compound & symmetry & case & method & remark & density of electronic states g(E) within roughly 0.2 eV on either side of the Fermi level [states/eV per atom] & electron spin polarization in an energy window around EF [%] & largest atomic spin magnetic moment [μ_B] \\
\hline
GaNi3Pt4 & I4/mmm, tetragonal & (100)-oriented surface, slab thickness = 9.6 Å & HSE12s & doubtful: the cells may be in different spin or electronic states, so their differences needn't come from the stated change & 0.232 & -9.93 & 1.687 \\